Calculated properties

Q: What does r2SCAN meta-GGA give for a (110)-oriented Mg₄La₂AuAg surface (space group Amm2) (slab thickness = 8.0 Å)?
A: The work function is 3.47 eV.

Q: What does PET-OMat-S (machine-learned potential) give for a neutral Pd antisite on the Fe site (Pd_Fe) in FePtPd₂ (space group P4/mmm) (supercell size: 32 atoms, reference: pure elements)?
A: The formation energy is 0.36 eV.

Q: What does r2SCAN meta-GGA give for Tl substituting for Cd in Cd2HgO3 (space group R-3m) (1 in 8)?
A: The substitution energy is 1.28 eV.

Q: What does r²SCAN+rVV10 give for P at the S position (P_S) (next to 1 Nb and 2 Ta) in TaNb₂WS₈ (space group Pmm2) (site fraction 1/16)?
A: The lattice constant a is 3.304 Å, the lattice constant b is 12.28 Å, the lattice constant c is 5.721 Å, the mean distance from the doped site to its 3 nearest neighbours is 2.447 Å and the change in volume per atom is 0.060 %.